First-principles data

## amorphous multicomponent oxide with In, Ga and Zn cations in a mole ratio of 1:1:2, Zn atom (bonded to 4 O; 3.20 Å from the defect) at interstitial H (charge -1; as H on metal; nearest metals Zn at 1.8 Å, In at 1.9 Å, Zn at 2.9 Å, Ga at 3.0 Å and Zn at 3.2 Å)
LAK on r2SCAN geometries results
remark: such values missed their lab check; a learned potential made the glass; usually not the lowest form at this charge; the sign means little, as η is near 1
nuclear quadrupole coupling constant C_Q of ⁶⁷Zn: -22.8 MHz

## FeB-type TiSi (Pnma), r²SCAN geometry, b < c < a setting
r2SCAN + Boltzmann transport with a constant relaxation time results
remark: this method missed its lab check on Hall coefficients for a constant mean free path; a component's sign depends on the scattering that is assumed
ordinary low-field Hall coefficient R_H for B ∥ a at 295 K (negative for electrons): -11.3 ×10⁻¹⁰ m³/C
low-field ordinary Hall constant at 295 K for a field applied along the b direction (positive if hole-like): -25.7 ×10⁻¹⁰ m³/C
ordinary Hall coefficient R_0 in the low-field limit (T = 295 K, H ∥ c, negative for electrons): -2.88 ×10⁻¹⁰ m³/C
orientationally averaged weak-field ordinary Hall coefficient at 295 K: -13.3 ×10⁻¹⁰ m³/C

## atomic H adsorbed on amorphous SiO2 with 4.1 OH per nm², coverage 0.69 per nm²
r2SCAN+rVV10 results
remark: one small patch, and a learned potential made the glass; the surface is metastable, as it has a lower form
minimum nonbonded H(ads)···O(surf) distance: 2.79 Å

## the gas-phase dissociative electron attachment e⁻ + AlCl2(NCO) → AlCl2⁻ + NCO
ωB97M-V//ωB97X-D3(BJ) results
remark: not checked against measurements
thermodynamic threshold energy at 0 K: 2.78 eV

## the reaction Ir(EtCp)(chd)* → Ir(cyclo[C(CHCH3)CHCHCHCH])(chd)* + H* on Ir(111) precovered with 1.2 (EtCp) per nm², 1.61 nm² cell, chd: 1,3-cyclohexadiene
RPBE//rev-vdW-DF2 results
difference in gas-referenced transition-state energy between the covered and clean surfaces (covered − clean): 0.54 eV

## the reaction SiF3N(CH3)2* → N(CH3)2* + SiF3* on Si-terminated MnP-type RhSi(011) (axes b < a < c)
harmonic transition-state theory on r2SCAN+rVV10//rev-vdW-DF2 results
remark: the same calculation in rev-vdW-DF2 missed its lab check on barriers
lg(k_fwd/s⁻¹) at 200 °C: 10.2
lg(k_fwd/s⁻¹) at 300 °C: 10.5
lg(k_fwd/s⁻¹) at 400 °C: 10.8
log10 of the reverse rate constant in s⁻¹ at 300 °C, per site at unit coverages: 4.1
log₁₀ of the surface reaction probability per collision from the gas phase at 300 °C: 0.0

## TiO2:Lu (rutile, 2 Lu_Ti + 1 V_O in 16 f.u.), space group P1, lowest-energy configuration sampled, fully relaxed at zero pressure, a ≤ b in the parent rutile frame
PBEsol results
remark: not checked against measurements; the rutile cell can't hold a distortion that may lower it; the cell is polar, so this may be a frozen ferroelectric's response; undoped rutile TiO2 comes out much too soft; includes local shifts around the defects
ionic contribution to the polarization based on formal charges: 11.8 μC/cm2

## (210) NiSi2 surface (Fm-3m), outer planes as cut: Si2/Ni/Si2/Ni at depths of 0.0/0.6/1.2/1.8 Å
r2SCAN+rVV10//rev-vdW-DF2 results
remark: not checked against measurements
γ_surf (at mid-range chemical potentials): 1.63 J m⁻²

## hydroxylated anatase TiO2(001), with 4.7 terminal OH per nm², N atom (in C6H18N3Ti; bonded to 2 C and Ti; one of 3 alike) of the adsorbed product of the step O-H* + Ti(NMe2)4 → O-Ti(NMe2)3* + HNMe2, coverage 0.78 per nm²
r2SCAN ΔSCF on r2SCAN+rVV10 geometries results
remark: not checked against measurements; the real surface's full reconstruction is left out; the product may have lower forms
N 1s binding energy shift relative to N bonded to 2 C and Ti in gas-phase TDMAT: 0.24 eV
initial-state part of the N 1s shift (relative to N bonded to 2 C and Ti in gaseous Ti(NMe2)4): 1.13 eV
final-state (screening) part of the N 1s shift (relative to N bonded to 2 C and Ti in gaseous Ti(NMe2)4): -0.89 eV

## monoclinic HfO2 (P21/c), Sn on Hf's site next to a vacancy of O, charge +1, spin 1/2, on the O site with 3 Hf at a mean 2.08 Å, about C1 symmetry, nucleus: O with 3 Hf at 2.14 to 2.21 Å and 1 Sn at 2.18 Å, 2.18 Å from the atom with the most spin
r2SCAN on HSE06 geometries results
remark: this charge is never the stable one
eQV_zz/h at the ¹⁷O nucleus: -2.28 MHz
atomic spin population (Voronoi partitioning): 0.091 electrons

## amorphous-phase Ga2O3, Ga atom (bonded to 5 O at 1.81 to 2.30 Å) (the higher in coupling of 2 such), undefected host, quenched structure no. 1
HSE06 on r2SCAN geometries results
remark: such values missed their lab check; a learned potential made the glass
C_Q(⁷¹Ga): 17.9 MHz

## aqueous cleavage of the Ge-Ge bond of GeH2(GeH3)-GeH3 (a cluster model of germanium) by water (helped by F⁻), 3 extra explicit H2O, [etchant] = 1 M, direct route, no adduct
B3LYP-D4/C-PCM results
remark: this method missed its lab check; ωB97M-V's barriers for Ge and SiGe are far above those from measured etch rates
Gibbs free energy at 25 °C of the upper point relative to the lower point (points taken from the ωB97M-V barrier): 154.3 kJ/mol

## solution-phase equilibrium CN⁻ + [Fe(CN)(H2O)5]²⁺ ⇌ [Fe(CN)2(H2O)4]⁺ + H2O (solvent: water), ligand, in any protonation state: cyanide
ωB97M-V/C-PCM//B3LYP-D4 with no outer waters results
remark: the same calculation in ωB97M-V/SMD missed its lab check
log K for binding at 25 °C: 13.7

## rutile SnO2, Ge-for-Sn substitution (Ge_Sn), 1e20 neutral defects per cm³ at 300 K, in the relaxation time approximation
PBEsol (partly with r2SCAN force constants) + T-matrix and Boltzmann transport results
remark: the same calculation in r2SCAN missed its lab check
frequency at which the cumulative κ_L reaches 50% of its total: 2.8 THz
phonon MFP at 50% thermal conductivity accumulation: 66 nm

## reaction Mo(C6H6)2* → Mo(cyclo[CCHCHCHCHCH])(C6H6)* + H* on Mo(110) precovered with 1.7 C6H6 per nm², A = 1.75 nm²
harmonic transition-state theory on RPBE//rev-vdW-DF2 results
remark: any barrier to entering the layer is left out; may be too fast, as any rise to the separated fragments isn't counted
log10 of the probability of reaction per impinging gas molecule at 300 °C, provided the layer does not block it: -14.9

## gas-phase reaction SeH(OH) → Se + H2O
CCSD(T)//PBE0-D3(BJ) results
remark: not checked against measurements; the products need a change of spin
one-step activation enthalpy at 298 K: 172.4 kJ/mol

## amorphous-phase InGaZnO4, In atom (bonded to 6 O; 2.63 Å from the defect) at interstitial H (charge -1; as a hydroxyl; nearest metals Zn at 2.4 Å, Zn at 2.5 Å, Zn at 2.6 Å, In at 2.6 Å and Ga at 2.8 Å)
HSE06 on r2SCAN geometries results
remark: such values missed their lab check, which had only other elements; a learned potential made the glass; it may ionize in a larger cell; metals trap two of the electrons, and in HSE06 such forms are almost never as stable as charge +1
¹¹⁵In C_Q: 196 MHz

## amorphous In-Ga-Zn oxide (In:Ga:Zn = 3:1:2), Zn atom (bonded to 4 O; 3.98 Å from the defect) at an O vacancy holding two H (charge +2; as one H on metal and a hydroxyl; the missing O was bonded to 4 In; nearest metals In at 2.0 Å, In at 2.2 Å, In at 2.3 Å, In at 2.5 Å and Ga at 3.5 Å)
r2SCAN results
remark: such values missed their lab check; a learned potential made the glass; includes a lasting rearrangement of the glass
nuclear quadrupole coupling constant C_Q of ⁶⁷Zn: -26.5 MHz
quadrupolar asymmetry parameter η_Q: 0.42

## hydroxylated bixbyite In2O3(111) with 3.4 bridging OH/nm², reaction O-H* + InMe3 → O-InMe2* + CH4 (first ligand exchange), surface supercell of 1.78 nm²
HSE06-D3(BJ)//r2SCAN+rVV10 results
remark: r2SCAN+rVV10 missed its lab check on barriers
activation energy from the adsorbed state: 0.89 eV
saddle-point energy relative to the separated reactants: -0.70 eV
backward barrier from an intermediate: 1.35 eV
energetic span δE, max(E_j − E_i) with state j after state i, desorption included: 0.89 eV

## Ti (P6_3/mmc), substitutional Cu dopant (Cu_Ti)
r2SCAN results
remark: not checked against measurements
E_sol(Cu) vs. bulk Cu: 0.20 eV

## the reaction CCHCHCCHC* → CCHCHC* + CHC* on C49-TiSi2(021)
non-spin-polarized r2SCAN+rVV10//rev-vdW-DF2 results
remark: the same calculation in rev-vdW-DF2 missed its lab check; these minima needn't be the lowest
ΔE‡_fwd relative to the local minimum adjoining the TS on the reactant side: 1.149 eV
E_a,rev from the local minimum directly following the TS: 0.120 eV

## amorphous multicomponent oxide with In, Ga and Zn cations in a mole ratio of 1:2:1, Ga atom (bonded to 4 O and 1 H; to 4 O without the defect; 1.75 Å from the defect) at an O vacancy holding one H (charge -1; as H on metal; the missing O was bonded to 1 In, 2 Ga and 1 Zn; nearest metals Ga at 1.8 Å, In at 2.0 Å, In at 2.2 Å, Zn at 2.5 Å and In at 3.2 Å)
LAK on r2SCAN geometries results
remark: such values missed their lab check; a learned potential made the glass; the structure isn't a minimum in HSE06; metals trap two of the electrons, and in HSE06 such forms are almost never as stable as charge +1
C_Q(⁷¹Ga): 11.8 MHz

## elementary step *Al(CH3CH(CH2)CH3)F → *Al(CH3CH(CH2)CH3) + *F on the Al termination of RuAl(100)
RPBE//rev-vdW-DF2 results
forward activation barrier from the adsorbed reactant: 0.85 eV

## amorphous multicomponent oxide with In, Ga and Zn cations in a mole ratio of 4:1:1, O atom (bonded to 2 In, 1 Ga and 1 Zn at 1.90 to 2.32 Å), undefected host, quenched structure no. 3
r2SCAN with semicore states results
remark: such values missed their lab check; a learned potential made the glass
¹⁷O C_Q: -2.91 MHz